With rev-vdW-DF2, we obtain for CH3 on the (211) surface of rhodium a shortest bond from adsorbate C to surface Rh of 2.10 Å, a shortest bond from adsorbate H to surface Rh of 1.92 Å and a longest C-H bond length within the adsorbate of 1.15 Å.